First-principles data

* Au15AgSn4 in P4/mmm, in the unit cell of Pd15AgSn4: PBEsol mean distance to the nearest neighbour 2.788 Å, mean distance from the Au site to its 12 nearest neighbours 2.803 Å